Calculated properties

Formula; Case; Theory; Rh-C bond length in the transition state (breaking bond) [Å]; Magnitude of the imaginary frequency at the transition state in the rigid-slab approximation [cm⁻¹]; net Bader charge on the adsorbate in the activated complex [e]; E_ZPE(TS) − E_ZPE(IS) [eV]
the reaction RhCp(CO)2* → Rh(CO)2* + (Cp)* on Rh(100); -; rev-vdW-DF2; 2.49; 49; -0.50; 0.01
Rh(C2H4)2* → Rh(C2H4)* + C2H4* on the Al/Rh-terminated RhAl(110) surface with 11.9 preadsorbed Al atoms/nm²; in-plane cell area 1.01 nm²; rev-vdW-DF2; 2.47; 72; -3.74; -0.10